Calculated properties

r²SCAN+U+rVV10 run on FeBrF₃ (P2₁) finished: heat of formation = -1.9 eV per atom
r2SCAN run on ScPd7Ge2 (I4/mmm) finished: heat of formation = -0.7 eV per atom
r²SCAN+rVV10 run on PaTa₆Cl₁₈ (R3̄) finished: heat of formation = -1.7 eV per atom
r2SCAN run on CaPd₄In₆ (I4̄2m) finished: heat of formation = -0.6 eV per atom